Calculated properties

Compound  Symmetry  Case  Functional  Remark  Result
Ta$_4$N$_5$  I4/m, no. 87  Ge$_{\mathrm{Ta}}$  r²SCAN  not checked against measurements  defect formation energy of dissolved Ge, chemical potentials fixed by bulk Ge and bulk Ta 4.64 eV
clean InN(11-20)  -  reaction N2H4(g) → NH2* + NH2* (dissociative adsorption; NH2 goes to the N atom and NH2 to the In atom) at two bonded surface atoms (bare In and bare N), 1.40 nm² cell  transition-state theory on r2SCAN+rVV10  this method missed its lab check on barriers; a higher saddle may lie on the way  log10(rate/s⁻¹) per free site from the gas at 1 Torr, 700 °C -5.2; log10[k(400 °C)/s⁻¹], starting from the adsorbed state -11.2; log10[k(550 °C)/s⁻¹], starting from the adsorbed state -6.5; log10[k(700 °C)/s⁻¹], starting from the adsorbed state -3.3
fluorinated (0001)-oriented α-Al$_2$O$_3$ slab with 15.3 F atoms per nm² in bridging positions  -  surface Al atom (bonded to 2 F and 3 O, and to C of the adsorbate; 0.8 Å below the adsorbate-free surface's top heavy atom) beside reacted CH2 (turned into CH2F (with F from the slab, on Al)), adsorbed at a surface density of 0.73 × 10¹⁴ per cm²  r2SCAN ΔSCF on r2SCAN+rVV10 geometries  its lab check passed, but had no case like this; its calibration, in a metal, may not carry over; other products may be lower  Al 2p3/2 core ionization energy (relative to the vacuum level of the surface with no adsorbate, calibrated using one experimental peak) 81.25 eV
Ge (Fd-3m) with Mg on 1.56% of the Ge sites (6.8×10²⁰ cm⁻³)  -  periodic array of neutral dopants, at the undoped r2SCAN lattice, no spin-orbit coupling, conduction band edge taken at L  r²SCAN  not checked against measurements  impurity scattering potential for holes (rms matrix element times cell volume) at q = 0.55 Å⁻¹ and 0.38 eV from the valence band edge 160 eV Å³
diamond-cubic Ge  Fd-3m  Bi on Ge's site next to C on Ge's site, at the measured lattice, charge 0, spin 1/2, about C3v symmetry, nucleus: Ge with 4 Ge at 2.45 Å, 8.37 Å from the atom with the most spin, mean of 3 alike  r2SCAN on HSE06 geometries  -  atomic spin population (Voronoi partitioning) 0.015 electrons
zinc-blende gallium(III) arsenide  F$\bar{4}$3m, no. 216  Mg$_{\mathrm{Ga}}$-H$_{\mathrm{i}}$, lowest-energy structure taken separately for each charge  HSE06  the pair may not be bound; one charge would lose its carrier to a band  (0/2-) CTL above the VBM 1.31 eV; pressure coefficient of the (0/-2) charge transition level with respect to the valence band edge -19 meV/GPa; d[E$_C$ − ε(0/-2)]/dP 137 meV/GPa
TiAlN$_2$  I4$_1$/amd, no. 141  sulfur hopping between interstitial positions, stable site: S in place of N, N pushed out, fastest path inside the (001) plane, 1 bar partial pressure of S$_2$, dilute, no compound forming  PBEsol + harmonic transition-state theory on rescaled r2SCAN geometries and vibrations  not checked against measurements; the small cell strains the interstitial, raising its energy; the small cell strains the saddle, raising its energy; one saddle of the network is mostly a move of host atoms, with an assumed prefactor; a lower path may have been missed  log10 permeability in atoms/(m·s) at 100 °C -98.4; log10 permeability in atoms/(m·s) at 400 °C -47.0; log10 permeability in atoms/(m·s) at 800 °C -22.9
4H-carborundum  -  B$_{\mathrm{C}}$-P$_{\mathrm{Si}}$, 4H polytype, charge +1, spin 1/2, on the quasi-cubic site of C and the quasi-cubic site of Si, about C1 symmetry, nucleus: Si with 3 C at 1.87 to 1.90 Å and 1 B at 2.02 Å, 2.02 Å from the atom with the most spin  DD-PBE0 on HSE06 geometries  -  atomic spin population (Voronoi partitioning) 0.066 electrons
As vacancy near the interface of pseudomorphic In$_{0.5}$Al$_{0.5}$As on In$_{0.5}$Ga$_{0.5}$As(001)  -  depth in In$_{0.5}$Ga$_{0.5}$As = 3.7 Å relative to interface 1, first-shell neighbours 2×Ga, 2×In  HSE06  one site in one model; this method missed its lab check  A$_{iso}$(69Ga) of the atom with the highest spin population, q = 0 1989.7 MHz
reconstructed, F-bearing fluorinated monoclinic HfO$_2$($\bar{1}$11) surface with 4.6 HF adsorbed per nm²  -  surface unit cell of 1.31 nm²  r2SCAN+rVV10  a rebuilt layer, which a real surface needn't reach  number of cleaved back bonds in the supercell 11
Sn-substituted perovskite SrZrO$_3$ (4 Sn on Zr sites per 8 formula units)  -  one special quasirandom structure, stress-free  HSE06 on r2SCAN+rVV10 geometries  not checked against measurements  energy measured from the phase-separated perovskites 0.5 SrZrO$_3$ + 0.5 SrSnO$_3$ -37.6 meV per formula unit
OSG (SiCOH) with a Si-CH$_2$-Si to Si-O-Si ratio of 1:3 (Si$_{32}$C$_{16}$O$_{48}$H$_{32}$ cell)  -  reaction Si-O + H2S → Si-SH + H-O of one molecule with one Si-O bond, one typical bond, r = 1.63 Å, θ(Si–O–Si) = 144°, nearest neighbors of attacked Si: 4 O, of leaving O: 2 Si  PBE0-D3(BJ) on r2SCAN+rVV10 geometries  barely checked against measurements; the glass is a bond-switching model; probably about 0.2 eV too low, to judge by coupled cluster on molecules  transition-state energy relative to the gas-phase molecule and pristine glass 2.19 eV; ΔE‡ relative to the molecule's lowest minimum beside the bond 2.71 eV
aqueous cleavage of the Si-As bond of SiF3-AsH2 (a cluster model of arsenic-doped silicon) by HF  -  3 additional explicit H₂O, etchant at 1 mol L⁻¹, associative reaction path  ωB97M-V/C-PCM//B3LYP-D4  this method missed its lab check  Gibbs energy change ΔG for forming the prereaction complex from the separated reactants at 25 °C 38.6 kJ mol⁻¹; Gibbs free energy at 25 °C of adduct intermediate Int1 referenced to the infinitely separated reactants 20.5 kJ mol⁻¹; G$_{rel}$(TS2) at 25 °C (Si–O bond making, isolated reactants = 0) 59.1 kJ mol⁻¹; Gibbs free energy of the second intermediate (adduct) relative to the separated reactants at 25 °C 53.7 kJ mol⁻¹; ΔG(isolated reactants → TS3) at 25 °C with Si-As bond breaking and H transfer in TS3 52.7 kJ mol⁻¹
fluorinated bixbyite-type In$_2$O$_3$(111) with 3.4 F atoms/nm² in bridge sites  -  O atom (in C5HF6O2; bonded to C, and to In of the surface; one of 2 alike) of reacted hexafluoroacetylacetone (enol) (split into C5HF6O2 (on In) and H (on O)), adsorbed at a surface density of 0.56 × 10¹⁴ per cm²  r2SCAN ΔSCF on r2SCAN+rVV10 geometries  not checked against measurements; other products may be lower  O 1s CLBE shift referenced to the O bonded to C in the free Hhfac molecule -1.20 eV; initial-state part of the O 1s shift (relative to O bonded to C in gaseous Hhfac) 0.17 eV; screening (final-state) part of the O 1s binding-energy shift vs. O bonded to C in gas-phase hexafluoroacetylacetone -1.37 eV
a-In–Ga–Zn–O with cation ratio In:Ga:Zn = 1:3:2  -  O atom (bonded to 2 Ga and 1 Zn; 2.66 Å from the defect) at an O vacancy (charge +2; the missing O was bonded to 1 In and 2 Ga; nearest metals In at 2.2 Å, Ga at 2.4 Å, Ga at 2.8 Å, Ga at 2.9 Å and Zn at 3.0 Å)  r²SCAN  not checked against measurements; a learned potential made the glass; without the cell's charged background, about 0.2 eV higher per unit of positive charge; with the core hole its sign may differ  ΔE$_B$(O 1s, initial state) with respect to the pristine-film O average 0.02 eV; initial-state contribution to the O 1s binding energy shift, referenced to the same atom with no defect present -0.12 eV
amorphous In-Ga-Zn oxide (In:Ga:Zn = 3:2:1)  -  Zn atom (bonded to 4 O; to 5 O without the defect; 1.94 Å from the defect) at an O vacancy (charge 0; the missing O was bonded to 3 In and 1 Zn; nearest metals In at 1.9 Å, Zn at 1.9 Å, In at 2.1 Å, In at 3.2 Å and Zn at 3.5 Å)  r²SCAN  such values missed their lab check; a learned potential made the glass; it may ionize in a larger cell  ⁶⁷Zn quadrupolar coupling constant C_Q 20.0 MHz; quadrupole asymmetry parameter η 0.89
In on Hf's site near the interface of amorphous HfO2 on amorphous In3GaZn2O8  -  5.6 Å into the amorphous HfO2 from interface 2, at a site bonded to 6 O  HSE06  one site in one model; involves a charge at which the stack's own anions bond to each other; this method missed its lab check; includes rebonding  mass-weighted structural difference between the equilibrium geometries in charge states +1 and -1 10.1 amu^½ Å
pristine Al(111)  -  Al atom (in C2H6Al; bonded to 2 C, and to 2 Al of the surface) of the adsorbed product of the step AlHMe2 → AlMe2* + H*, adsorbed at a surface density of 0.91 × 10¹⁴ per cm²  r2SCAN ΔSCF on r2SCAN+rVV10 geometries  not checked against measurements; the product may have lower forms  core-level Al 2p3/2 binding-energy shift (relative to Al bonded to H and 2 C in gaseous AlHMe2, after adding the adsorbate-free surface's work function) -3.40 eV; initial-state part of the Al 2p3/2 shift (relative to Al bonded to H and 2 C in gaseous AlHMe2, after adding the adsorbate-free surface's work function) 0.22 eV; final-state (screening) part of the Al 2p3/2 shift (relative to Al bonded to H and 2 C in gaseous AlHMe2, after adding the adsorbate-free surface's work function) -3.62 eV
GaN (wurtzite), In content 8.33% of cation sites  -  (0001) thin film, in-plane biaxial strain 0%, one Ga$_{44}$In$_4$N$_{48}$ quasirandom supercell, homogeneous ferroelectric switching along the path through the planar h-BN-like configuration  r2SCAN+rVV10  this method missed its lab check; real films switch at far lower fields  intrinsic coercive field from the maximum slope of the switching path, forward 45.6 MV/cm; intrinsic coercive field for backward switching, from the steepest slope of the energy path 45.5 MV/cm
reaction Ru(acac)2(CO)2* → Ru(acac)2(CO)* + CO* on Al-terminated RuAl(100) precovered with 11.2 H per nm²  -  1.61 nm² cell, acac: acetylacetonate  harmonic transition-state theory on RPBE//rev-vdW-DF2  may be too fast, as any rise to the separated fragments isn't counted  log10 of the forward rate constant in s⁻¹ at 200 °C 2.1; log10 of the forward rate constant in s⁻¹ at 300 °C 4.1; log10 of the forward rate constant in s⁻¹ at 400 °C 5.5
monoclinic zirconium oxide  P2$_1$/c, no. 14  F$_{\mathrm{O}}$-Ge$_{\mathrm{Zr}}$, charge 0, spin 1/2, on the O site with 3 Zr at a mean 2.09 Å, about C1 symmetry, nucleus: O with 1 Ge at 1.89 Å and 3 Zr at 2.18 to 2.32 Å, 1.89 Å from the atom with the most spin  HSE06  this charge is never the stable one  oxygen-17 hyperfine interaction tensor eigenvalue closest to zero -23.9 MHz; intermediate-magnitude principal value of the ¹⁷O hyperfine tensor -23.9 MHz; largest-magnitude principal value of the ¹⁷O hyperfine tensor -46.3 MHz; core contribution to the ¹⁷O Fermi contact term 5.46 MHz
a-In–Ga–Zn–O with cation ratio In:Ga:Zn = 1:3:6  -  Zn atom (bonded to 4 O; 2.85 Å from the defect) at interstitial H (charge +1; as a hydroxyl; nearest metals Zn at 2.3 Å, Zn at 2.4 Å, Zn at 2.5 Å, Ga at 2.8 Å and Zn at 2.8 Å)  r²SCAN  not checked against measurements; a learned potential made the glass; without the cell's charged background, about 0.2 eV higher per unit of positive charge; with the core hole its sign may differ  ΔE$_B$(Zn 1s, initial state) with respect to the pristine-film Zn average 0.25 eV; initial-state contribution to the Zn 1s binding energy shift, referenced to the same atom with no defect present 0.26 eV
indium zinc oxide (amorphous, 5 In per 1 Zn)  -  O atom (bonded to 4 In at 2.13 to 2.28 Å), quenched, defect-free, sample ID 3  r2SCAN with semicore states  such values missed their lab check; a learned potential made the glass  electric quadrupole coupling constant C_Q of the O-17 nucleus 3.57 MHz
reaction HfCp2Cl2* → HfCpCl2* + (Cp)* on Si-terminated HfSi(210) (axes b < c < a)  -  -  optB88-vdW//rev-vdW-DF2  the same calculation in rev-vdW-DF2 missed its lab check; DFT didn't follow the whole path  forward barrier E$_a$,fwd, referenced to the adsorbed reactant 0.89 eV; E$_{TS}$ relative to the gas-phase reactant -1.18 eV
aqueous reaction of water with the SiO$_2$ model cluster Si(OSiH$_3$)(OH)$_2$-OSiH$_3$ that breaks the Si–O bond  -  associative reaction in pure water with 4 more waters included explicitly  PBE0-D3(BJ)/SMD//B3LYP-D4  this method missed its lab check  Gibbs energy change ΔG for forming the prereaction complex from the separated reactants at 25 °C 8.5 kJ mol⁻¹; activation free energy from the separated reactants to the first transition state (Si–O bond formation) at 25 °C 63.9 kJ mol⁻¹; Gibbs free energy at 25 °C of adduct intermediate Int1 referenced to the infinitely separated reactants 56.3 kJ mol⁻¹; G(TS2, 2 H transfers) − G(separated reactants) at 25 °C 74.1 kJ mol⁻¹; Gibbs free energy of the second intermediate (adduct) relative to the separated reactants at 25 °C 75.6 kJ mol⁻¹; Gibbs energy ΔG at 25 °C of the third intermediate (an adduct) referenced to infinitely separated reactants 75.2 kJ mol⁻¹
a-In–Ga–Zn–O with cation ratio In:Ga:Zn = 1:2:1  -  Ga atom (bonded to 4 O at 1.80 to 1.95 Å), quenched, defect-free, sample ID 7  LAK on r2SCAN geometries  such values missed their lab check; a learned potential made the glass  NQCC C_Q for Ga-71 -20.4 MHz
gas-phase oxidative addition Rh(EtCp)(CO) + HF → RhH(EtCp)F(CO)  -  -  transition-state theory with Eckart tunneling on ωB97M-V//ωB97X-D3(BJ)  this method missed its lab check on rates; may be far slower at low pressure  log10 rate constant (cm3 molecule-1 s-1, 100 °C, high-P limit) -15.2; log10 rate constant (cm3 molecule-1 s-1, 200 °C, high-P limit) -14.9; log10 rate constant (cm3 molecule-1 s-1, 300 °C, high-P limit) -14.6; log10 rate constant (cm3 molecule-1 s-1, 400 °C, high-P limit) -14.4
AlH(CH$_3$)* on acac-precovered Al$_3$Sc(111) (mixed Al–Sc termination, 2.5 acac ligands/nm²)  -  2.03 nm² cell, acac: acetylacetonate  rev-vdW-DF2  this method missed its lab check on clean surfaces  formation energy relative to Al(s) and CH$_4$(g) -0.59 eV
wurtzite BeO  P63mc  Ce on Be's site  DD-RSH-CAM  -  minimum Ce–O interatomic distance in charge state -1 2.20 angstrom; Ce dopant offset from the lattice site at q = -1 0.22 angstrom; minimum Ce–O interatomic distance in charge state -2 2.19 angstrom; Ce dopant offset from the lattice site at q = -2 0.36 angstrom; minimum Ce–O interatomic distance in charge state -3 2.20 angstrom; Ce dopant offset from the lattice site at q = -3 0.36 angstrom
W_Ru in Ru(10$\bar{1}$1) (site depth 0.3 Å)  -  -  rev-vdW-DF2  this method missed its lab check on pure metals  E$_{sub}$ (W replacing Ru, solid W and Ru as references) 0.02 eV; ΔE$_{seg}$ (this site minus the equivalent site at 4.4 Å depth) 0.29 eV
ZrAl$_3$ (zirconium trialuminide)  I4/mmm, no. 139  D0₂₃ type, shear strain on (001) along [110], other five stress components kept at zero  r²SCAN  -  relative change in shear-plane spacing at 1.4% shear strain 0.0 %; relative change in shear-plane spacing at 3.5% shear strain 0.1 %; relative change in shear-plane spacing at 7% shear strain 0.3 %; relative change in shear-plane spacing at 10.5% shear strain 0.7 %; relative change in shear-plane spacing at 14% shear strain 1.2 %; relative change in shear-plane spacing at 17.5% shear strain 1.8 %
the aqueous cleavage of the In-As bond of In(OH)2(H2O)-AsH2 (a cluster model of InAs) by OH⁻  -  2 further explicit waters, etchant at 1 mol/L, hydrolysis  PBE0-D3(BJ)/SMD//B3LYP-D4  this method missed its lab check; the metal has fewer neighbors than in many solids, so may react far more easily than its film; the metal may hold too few waters; ωB97M-V's barriers on metals are below measured ones  activation free energy at 25 °C (largest rise from the reactants or any earlier minimum) 117.7 kJ mol⁻¹; log10 of the pseudo-first-order Eyring rate constant per bond in s⁻¹ at 25 °C and 1 mol/L etchant -7.8